Computed values

When Ruddlesden-Popper Mo₂Sr₃O₇ in No. 139 is calculated with r2SCAN, the density ρ is 5.79 g/cm³, the formation energy with respect to competing phases is 0 meV atom⁻¹, the E_coh per atom is 5.75 eV per atom and the Fermi-level density of states is 0.35 per eV per atom. We ran r2SCAN on tetragonal GaBe₂CuS₄ in No. 121 and found that its largest eigenvalue of κ_lat (r2SCAN, phonon BTE, T = 300 K) is 21.30 W/mK and its increase in κ_L from natural abundance to isotopically pure at room temperature in r2SCAN is 2.23 %. When monoclinic Ti₃CN₂ in No. 12 is calculated with r2SCAN, the ΔE_f is -1.7 eV per atom. When orthorhombic MoTi₃C₃ in No. 63 is calculated with r2SCAN, the net spin moment is 0.0 μB/atom. We ran r2SCAN on orthorhombic Au₈GeS₆ in No. 33 and found that its ΔE_f is -0.1 eV per atom. When trigonal Ir₂SrO₆ in No. 162 is calculated with HSE06, the calculated minimum direct band gap is 1.37 eV. We ran r2SCAN+rVV10 on cubic Ga₇InSb₈ in No. 216 and found that its compression modulus is 54 GPa. When trigonal Ta₂Ca₄O₉ in No. 165 is calculated with a calculation of effective masses (r2SCAN on HSE06's structure, without spin-orbit coupling), the electron density-of-states effective mass is 9.96 m₀, the m*_DOS,h is 16.39 m₀, the mean hole effective mass m_h* is 26.81 m₀, the smallest vertical gap to the next band up among states near the conduction band edge is 0.00 eV, the electron effective mass in the lightest direction is 3.62 m₀ and the maximum directional electron effective mass is 7.15 m₀. When AgAl5Te8 in P-42m is calculated with r2SCAN+rVV10, the net spin moment is 0.0 μB/atom. When ZrTa4N in I4/mmm is calculated with r2SCAN, the compression modulus is 213 GPa. We ran r2SCAN on the (103) surface of Sc3SiS2 in Immm and found that its surface energy is 0.7 J m-2. When orthorhombic TaY₂LaO₇ in No. 63 is calculated with HSE06, the calculated E_g is 5.3 eV. When CsCl-type CoZr (no spin) is calculated with r2SCAN, the density ρ is 7.89 g/cm³, the E_coh per atom is 5.31 eV per atom and the Fermi-level density of states is 1.165 per eV per atom. Experiment gives CoZr (Pm-3m) a density of 7.7 g/cm³. When spinel Cr₂CdSe₄ is calculated with r2SCAN+rVV10, the ΔE_f is -0.8 eV per atom. When monoclinic MoZnSrF₇ in No. 14 is calculated with r2SCAN (remark: the magnetic order is undecided), the net spin moment is 0.0 μB/atom. When Li2PtO2 in Immm is calculated with Boltzmann equation in r2SCAN, the fraction of the phonon thermal conductivity carried by interband tunneling at room temperature (r2SCAN BTE) is 2.07 %, the max/min LTC anisotropy at room temperature (DFT-r2SCAN + BTE) is 3.64, the κ_lat along the lowest-conductivity axis (T = 300 K, r²SCAN) is 7.31 W/mK, the mean fractional phonon linewidth at room temperature from r²SCAN Boltzmann transport calculations is 3.50 % and the r2SCAN BTE lattice thermal conductivity at room temperature, averaged over x, y and z is 14.36 W/mK. We ran r2SCAN+U on Zn2Ga2Ti2O9 in C2/m (no spin) and found that its density ρ is 4.97 g/cm³. We ran r2SCAN on the (101̄0) rhombohedral MgBa₃Si₈ surface in No. 155 and found that its workfunction is 3.2 eV. When orthorhombic FeMn₃ in No. 71 is calculated with r2SCAN+rVV10, the net spin moment is 0.0 μB/atom. We ran r2SCAN+rVV10 on the (201) monoclinic WTa₅ surface in No. 12 and found that its surface energy is 3.2 J m-2. We ran DD-RSH-CAM with spin-orbit coupling on CaMg2As2 in P-3m1 and found that its calculated E_g is 2.0 eV. We ran HSE06 on hexagonal AuCN in No. 183 and found that its calculated E_g is 1.8 eV. When tetragonal InZn₃O₄ in No. 121 is calculated with r2SCAN, the ΔE_f is -1.5 eV per atom. When monoclinic Hg₃SeF₄ in No. 9 is calculated with r2SCAN+rVV10, the shear modulus G is 9 GPa and the modulus of elasticity in tension is 25 GPa.